Zr6RuSn2 (P-62m, no. 189) | r²SCAN | bulk modulus: 115 GPa
Rb2CdZnH2Te2 (P2_1/m, no. 11) | r²SCAN+rVV10 | bulk modulus: 14 GPa
Cd4PoTe3 (I-42m, no. 121) | r²SCAN+rVV10 | bulk modulus: 41 GPa
Th3Pt5 (P-62m, no. 189) | r²SCAN | bulk modulus: 151 GPa
Cd2SF2 (P42/nmc) | r²SCAN+rVV10 | bulk modulus: 80 GPa
BiSc3Ge12Se18 (R-3, no. 148) | r²SCAN+rVV10 | bulk modulus: 43 GPa
SrScC3 (C2/m) | r²SCAN+rVV10 | bulk modulus: 64 GPa
Tl4Ca8MnTa10NbO39 (P1, no. 1) | r²SCAN+U | bulk modulus: 79 GPa
SrIr2P2 (P3_221, no. 154) | r²SCAN+rVV10 | bulk modulus: 147 GPa
W2Pt2C (P6_3/mmc, no. 194) | r²SCAN | bulk modulus: 300 GPa
OsIr (P-6m2, no. 187) | r²SCAN | bulk modulus: 406 GPa
LiSrAs (P-6m2, no. 187) | r²SCAN | bulk modulus: 42 GPa